Ni(TMEDA)Cl2* + AlI2* → Ni(TMEDA)Cl* + AlClI2* on Al-terminated NiAl(100), tmeda: tetramethylethylenediamine
functional: r²SCAN+rVV10//rev-vdW-DF2
remark: this method puts whole depositions too far uphill; an adsorbate has partly split
reaction energy with each species adsorbed separately: -0.26 eV

cubic AlSb (aluminium antimonide) (F-43m), Au_Al at the Sb core of the 90° Shockley partial dislocation, Burgers vector 1/6⟨112⟩, line along ⟨110⟩, glide plane (111), core structure: glide set, with the double-period reconstruction, one defect per 17.5 Å of line
functional: HSE06 on r²SCAN geometries
remark: the same calculation in r2SCAN missed its lab check in Si; includes the potential of a charged line, which depends on the cell
Eb to the dislocation (q = -2, Eb > 0 attractive): 1.21 eV
Eb to the dislocation (q = -1, Eb > 0 attractive): 1.13 eV

antiferrodistortive strontium titanium oxide, Ag_{Ti} center, net spin 2 μB at charge -1 and 1 μB at charge -2
functional: DD-r²SCAN
remark: depends on the cell's size; may include a distortion of the host itself; such values missed their lab check
vertical emission energy for radiative electron capture at charge state -1: 0.89 eV
vertical absorption energy for exciting an electron from the defect at charge -2 to the conduction band: 2.95 eV
vertical emission energy for radiative hole capture at charge state -2: 0.80 eV
vertical hole photoionization energy of the defect in charge state -1: 2.86 eV

S substituting for Co at the coincidence interface of B20 CoSi(001) with bcc Ta(110), substituting for Co 1.8 Å from the interface plane, towards the Ta, one solute atom per 1.15 nm², matched at 6:15 surface cells, rotated by 1°, Ta strained by 2.7% and -3.2%
functional: DFT-r2SCAN
remark: not checked against measurements; an idealized interface, with no sites tried inside the Ta; r2SCAN probably overstates its magnetism; the host has moments that may be an artifact; the interface was relaxed in a higher electronic state; an atom of the other material was displaced; the solute relaxes over 1 Å off that site
bulk-to-segregation-site energy difference for the solute, substitutional in bulk CoSi as reference (negative = exothermic segregation): -6.10 eV

NH3* + Cl* → NH2* + HCl* step on Al-terminated ZrAl3(110) with the D0₂₃ structure
functional: r²SCAN+rVV10//rev-vdW-DF2
remark: the same calculation in rev-vdW-DF2 missed its lab check
activation barrier from reactants adsorbed at infinite separation: 1.68 eV

cubic ordered In0.25Al0.75P (P-43m), Ni_{Al} center, an ordered alloy
functional: DFT-r2SCAN
Bader charge of the Ni atom in charge state +2: 0.31 e
Bader charge of the Ni atom in charge state 0: 0.48 e
Bader charge of the Ni atom in charge state -1: 0.49 e
Bader charge of the Ni atom in charge state -2: 0.28 e

monoclinic HfO2 (P21/c), Si on Hf's site next to interstitial Li, charge -1, atom: Li with 5 O at 1.95 to 2.23 Å, 1 Si at 2.21 Å and 4 Hf at 2.65 to 2.81 Å, part of the defect
functional: PBEsol ΔSCF on r²SCAN geometries
remark: such values missed their lab check, which had only other elements
Li 1s binding energy minus that of lithium substituting for hafnium in charge state -3: -0.70 eV

bromellite (beryllia), H_{i}–v_{O}, charge +1, atom: O with 4 Be at 1.58 to 1.68 Å, 2.7 Å from the defect
functional: DFT-r2SCAN
remark: the H fills the vacancy
QTAIM atomic charge of O in the ground state: -1.73 e
defect-induced change in the Bader charge on oxygen: -0.01 e